Simulation summary

- TiN (space group Fm-3m), under a constant hydrostatic tension of 2 GPa, in tension along [111], other stresses relaxed, stress and strain counted from the hydrostatic state: RPBE (remark: past the first instability in r2SCAN) true tensile stress σ at ε = 15% 52.4 GPa, true tensile stress σ at ε = 17.5% 59.4 GPa, true tensile stress σ at ε = 20% 65.8 GPa, true tensile stress σ at ε = 22.5% 71.5 GPa, true tensile stress σ at ε = 25% 76.5 GPa, true tensile stress σ at ε = 27.5% 81.0 GPa
- wurtzite Ga0.75Sc0.25N with La on 12.5% of the cation sites, stress-free, one quasi-random Ga30Sc12La6N48 cell, lowest unconstrained path found for polarization reversal in 48 formula units: HSE06 on r²SCAN+rVV10 geometries (remark: not checked against measurements) polarization reversal barrier 42.9 meV per formula unit
- freestanding (101)-oriented tetragonal ZrO2 (P42/nmc) thin film with a thickness of 5 cation layers, indexed on a 3.6 × 3.6 × 5.2 Å cell, with 4 × (O replaced by 2 F) on each face per 45 Å² cell: one-shot HSE06 on r²SCAN+rVV10 orbitals and geometries (remark: not checked against measurements; it may have no barrier to the lower form; only metastable) surface energy γ (mean of both faces, relative to the crystal and free HF and H2O at 0 K) -0.79 J m-2, E_rel w.r.t. bulk monoclinic P21/c, HF(g) and H2O(g) at 0 K -128.8 meV per cation, E(products) − E(reactants) per O replaced by 2 F when the clean slab reacts with HF and liberates H2O -1.387 eV, change in ionization potential relative to the bare film (from the bulk VBM, averaged over both surfaces) 0.62 eV
- extra Cu atom in amorphous SiOₓ with x = 1.5, charge 0, mean over cells: r²SCAN (remark: not checked against measurements; the glass is a bond-switching model) barrier for 10 Å migration out of its deepest site 1.13 eV
- Hf interstitial within a freestanding 1T-HfS2 monolayer: dielectric-dependent range-separated hybrid r²SCAN (remark: such values missed their lab check) (+/2+) charge transition level above the VBM 1.78 eV, (+/2+) charge transition level below the CBM 1.27 eV, absolute (+2/+1) transition level (vacuum level = 0) -5.71 eV
- Sc + Ta system (two neutral atoms in free space), lowest electronic state found, classical scattering by the repulsive part of the potential, Sc striking Ta at rest, by laboratory energy: scalar-relativistic r²SCAN (remark: not checked against measurements) nuclear stopping cross section at 125 eV 163 eV Å², nuclear stopping cross section at 375 eV 311 eV Å², nuclear stopping cross section at 1248 eV 579 eV Å², nuclear stopping cross section at 3745 eV 919 eV Å²
- N(CH3)3/Mo(110): rev-vdW-DF2 d_min(N–Mo), adsorbate N to surface Mo 2.41 Å, d_C–N of the adsorbed species 1.48 Å
- pristine (0001) facet of α-phase Al2O3, F atom (bonded to C; one of 4 alike) of intact adsorbed hexafluoroacetylacetone (enol), coverage 0.73 per nm²: HSE06 ΔSCF on r²SCAN+rVV10 geometries (remark: its lab check passed, but had no case like this; at best metastable, as a reacted form is lower; a bond of the surface opens) F 1s XPS peak position on a binding-energy scale zeroed at the adsorbate-free surface's vacuum level and calibrated with one measured line 694.17 eV
- gas-phase reaction Al(N(CH3)2)2Cp → Al(N(CH3)2)Cp + N(CH3)2: RPBE//PBE0-D3(BJ) (remark: not checked against measurements) molar enthalpy of reaction at 298 K 268.9 kJ mol⁻¹
- amorphous In-Ga-Zn oxide (In:Ga:Zn = 2:1:2), Zn atom (bonded to 4 O; 3.95 Å from the defect) at interstitial H (charge -1; as a hydroxyl; nearest metals Zn at 2.3 Å, Zn at 2.4 Å, In at 2.5 Å, In at 2.7 Å and In at 3.3 Å): r²SCAN (remark: such values missed their lab check; a learned potential made the glass; metals trap two of the electrons, and in HSE06 such forms are almost never as stable as charge +1; includes a lasting rearrangement of the glass) ⁶⁷Zn quadrupole coupling constant (C_Q) -20.0 MHz, asymmetry parameter of the nuclear quadrupole interaction 0.32
- Ir(110) substrate with a pseudomorphic Al coating: GGA-PBEsol (remark: the same calculation in r2SCAN+rVV10 missed its lab check on wetting) per-atom energy of deposited monolayer 1 relative to the unstrained bulk metal (negative if the film wets the substrate) -2.20 eV, formation energy per atom of monolayer 2 relative to the unstrained bulk metal -0.18 eV, formation energy per atom of monolayer 3 relative to the unstrained bulk metal -0.20 eV, Δγ for the first monolayer, bulk-metal reference -3.40 J m-2, average energy per atom to desorb the whole first monolayer as free atoms 6.01 eV, energy per atom for the first ML to go subsurface, under the outermost substrate layer 0.66 eV
- amorphous In-Ga-Zn oxide (In:Ga:Zn = 4:2:3), In atom (bonded to 6 O; to 5 O without the defect; 2.51 Å from the defect) at interstitial H (charge +1; as a hydroxyl; nearest metals Ga at 2.4 Å, Zn at 2.5 Å, In at 2.5 Å, Zn at 2.7 Å and In at 2.7 Å): r²SCAN (remark: such values missed their lab check, which had only other elements; a learned potential made the glass) C_Q (e²qQ/h) of ¹¹⁵In -288 MHz, asymmetry parameter of the nuclear quadrupole interaction 0.68
- α-quartz silicon dioxide (space group P3221), Cd at the Si position, net spin 0 μB at charge 0 and 1 μB at charge -1: DD-r²SCAN (remark: it has rearranged away from the named sites; a lower electronic state was found; the carrier changes its orbital on the way; one vibration describes it poorly; from an extrapolated curve; such barriers missed their lab check, and real ones can be far lower) classical hole-capture energy barrier from the crossing of the configuration-coordinate curves, initial charge -1 1.46 eV
- the gas-phase dissociative ionization e⁻ + CrS3 → CrS2 + S⁺ + 2 e⁻: PBE0-D3(BJ)//ωB97X-D3(BJ) (remark: not checked against measurements) 0 K thermochemical limit for the reaction 13.39 eV
- first transition state in the aqueous cleavage of the Si-Si bond of SiH2(OH)-SiH2F (a cluster model of silicon) by OH⁻, 3 further explicit waters, etchant at 1 mol/L, associative path; at this point: Si-O forms and H transfer: ωB97M-V/SMD//B3LYP-D4 Wiberg bond index (WBI) for the Si-Si bond to the departing group 0.93, IAO atomic charge at the Si centre 0.85 e, leaving Si atom charge (IAO) 0.86 e, forming-bond Si–O Wiberg index 0.13
- bare W(110) slab, pentakis(dimethylamido)tantalum adsorbed on a full inhibitor layer of aniline (bound by aniline → C6H6N* + ½ H2; 2.0 per nm²), 1.48 nm² cell: rev-vdW-DF2//r²SCAN+rVV10 (remark: not checked against measurements) molecular adsorption energy (negative if bound) -0.95 eV
- gas-phase reaction SiH3(OEt) → SiH4 + MeCHO: ωB97M-V//PBE0-D3(BJ) (remark: not checked against measurements) ΔH‡ (298 K), one step 290.3 kJ mol⁻¹, Δ‡G (one step, 298 K, 1 bar) 292 kJ mol⁻¹, Δ‡G (one step, 500 K, 1 bar) 292 kJ mol⁻¹, Δ‡G (one step, 700 K, 1 bar) 292 kJ mol⁻¹
- bare (100)-oriented NiO surface, recoil ejection of O from the surface, kick along the outward normal to the O atom, which has 5 O-Ni bonds to the surface and is outermost, 1.38 nm² cell at 0 K, one trajectory after a recoil of 7.579 eV: r²SCAN molecular dynamics magnetic moment from the spin density inside the O's atomic spheres at a simulation time of 5.72 fs 0.04 Bohr magnetons, magnetic moment from the spin density inside the O's atomic spheres at a simulation time of 11.86 fs 0.07 Bohr magnetons, magnetic moment from the spin density inside the O's atomic spheres at a simulation time of 17.73 fs 0.25 Bohr magnetons, magnetic moment from the spin density inside the O's atomic spheres at a simulation time of 26.56 fs 0.68 Bohr magnetons, magnetic moment from the spin density inside the O's atomic spheres at a simulation time of 38.09 fs 1.09 Bohr magnetons, magnetic moment from the spin density inside the O's atomic spheres at a simulation time of 49.83 fs 1.18 Bohr magnetons
- Ca + In system (two neutral atoms in free space), lowest electronic state found, relative to the separate atoms: scalar-relativistic PBE0 (remark: not checked against measurements) interatomic potential energy U(r) at r = 0.6 Å 997.8 eV, interatomic potential energy U(r) at r = 0.7 Å 580.0 eV, interatomic potential energy U(r) at r = 0.8 Å 352.4 eV, interatomic potential energy U(r) at r = 0.9 Å 225.6 eV, interatomic potential energy U(r) at r = 1 Å 150.3 eV, interatomic potential energy U(r) at r = 1.1 Å 102.6 eV
- amorphous TiO2 with 4.1 OH per nm², reaction MoCp2H2 → MoH(C5H5)2* + H* (MoCp2H2 = bis(cyclopentadienyl)dihydridomolybdenum), 1.46 nm² cell, gas at 10 Pa: transition-state theory on optB88-vdW//r²SCAN+rVV10 (remark: r2SCAN+rVV10 missed its lab check on sticking probabilities; one patch of a glass that a learned potential made; with estimated vibrations) log10 of the first-order rate constant for reaction of the adsorbed species, in s⁻¹, at 250 °C -3.5
- amorphous In-Zn mixed oxide with a molar In-to-Zn ratio of 1:5, Zn atom (bonded to 4 O; 3.65 Å from the defect) at an O vacancy holding two H (charge 0; as two H on metals; the missing O was bonded to 3 In; nearest metals In at 2.0 Å, In at 2.3 Å, In at 2.8 Å, Zn at 3.5 Å and Zn at 3.6 Å): r²SCAN (remark: such values missed their lab check; a learned potential made the glass) ⁶⁷Zn quadrupole coupling constant (C_Q) 25.1 MHz, asymmetry parameter of the nuclear quadrupole interaction 0.56
- amorphous multicomponent oxide with In, Ga and Zn cations in a mole ratio of 2:2:1, O atom (bonded to 3 In and 1 Ga at 1.86 to 2.41 Å), defect-free, quenched sample 8: r²SCAN (remark: such values missed their lab check; a learned potential made the glass) ¹⁷O QCC (C_Q) -2.96 MHz, asymmetry parameter of the nuclear quadrupole interaction 0.70
- wurtzite GaN with 16.7% Be and 16.7% Ti on the cation sublattice, stress-free, one quasi-random Ga32Be8Ti8N48 cell, single domain: DFT-LDA (remark: not checked against measurements) elastic stiffness constant C11 331 GPa, elastic stiffness constant C12 140 GPa, elastic stiffness constant C13 118 GPa, elastic stiffness constant C33 314 GPa, elastic stiffness constant C44 88 GPa
- Ruddlesden-Popper-type Sr3Ti2O7 with lead substituting for 2 of the strontium atoms in 2 formula units, lowest arrangement found, stress-free, space group P-1, the ideal Ruddlesden-Popper cell's axes a ≤ b: GGA-PBEsol (remark: the same calculation in r2SCAN+rVV10 missed its lab check) soft-mode frequency ω_s in the a direction 100 cm^-1, soft TO mode frequency for E ∥ b 134 cm^-1, soft phonon frequency for polarization along c 67 cm^-1, fractional soft-mode contribution to ε_ion along a 0.72, fraction of the b-axis ionic permittivity due to the soft mode 0.45, ratio of the soft-mode dielectric strength to the ionic permittivity along c 0.16
- c-indium(III) oxide, Ni at the In position, on the In site with 6 O neighbours at a mean 2.18 Å, net spin 1 μB at charge 0 and 2 μB at charge -1: HISS + one-dimensional multiphonon theory with HSE06 coupling (remark: such values missed their lab check badly, and real capture can be far faster) σ_n (direct multiphonon, 300 K, q = 0) 1.8e-16 cm²
- gas-phase dissociative ionization e⁻ + Ti(NMe2)(OH) → Ti(NMe2) + OH⁺ + 2 e⁻: r²SCAN-D4//ωB97X-D3(BJ) (remark: not checked against measurements; a ground state's spin is unsure) 0 K thermochemical limit for the reaction 18.20 eV
- W2C (space group P-31m), Si migration by the vacancy mechanism, on W's site, paired with a vacancy of W, rich limits set by the pure elements or spontaneous vacancies, ignoring other compounds: RPBE on r²SCAN geometries (remark: the same calculation in r2SCAN missed its lab check; diffusion in real samples may be far faster) diffusion activation energy at the equilibrium vacancy concentration under W-rich conditions 3.09 eV, diffusion activation energy at the equilibrium vacancy concentration under C-rich conditions 3.03 eV
- bare r-SnO2(110) (r = rutile), reaction Sn* + Htfac(g) → Sn(tfac)* + H* (on O) (tfac = trifluoroacetylacetonate) at a top Sn atom (originally bonded to 5 O), 1.29 nm² cell: RPBE//r²SCAN+rVV10 (remark: not checked against measurements; sensitive to the slab's thickness) reaction energy of the ligand's uptake -0.94 eV
- SiCl2OH adsorbed on the (110) facet of tetragonal-phase MoSi2 terminated by molybdenum and silicon: rev-vdW-DF2 (remark: this method missed its lab check; some starts fell apart, so it may be short-lived) formation energy w.r.t. H2O(g) + SiH4(g) + HCl(g) + H2(g) -3.99 eV
- indium gallium zinc oxide (ZnInGaO4) (space group R3m), Mg at the Ga position: HSE (remark: a lower state may be missing; a charge may not be stable; not checked against measurements) PL FWHM (300 K, electron capture, initial charge 0) 0.71 eV
- an isolated pair of neutral Na and Hf atoms, lowest electronic state found, head-on collision, by centre-of-mass energy: scalar-relativistic Hartree-Fock (remark: not checked against measurements; lacks spin-orbit coupling, which matters here) r_min(E = 1 eV) 2.526 Å, r_min(E = 3 eV) 2.046 Å, r_min(E = 10 eV) 1.618 Å, r_min(E = 30 eV) 1.304 Å, r_min(E = 100 eV) 0.986 Å
- nickel monoaluminide (NiAl) (space group Pm-3m), free-standing wire, 1.27 nm across and running along [111],, 54 atoms per repeat, as Al27Ni27, 300 K, current along the wire: RPBE on rescaled r²SCAN geometries (remark: not checked against measurements) ballistic conductance at -0.2 eV relative to the Fermi level 12.6 G₀, ballistic conductance at -0.1 eV relative to the Fermi level 11.8 G₀, ballistic conductance at +0.1 eV relative to the Fermi level 15.7 G₀, ballistic conductance at +0.2 eV relative to the Fermi level 15.5 G₀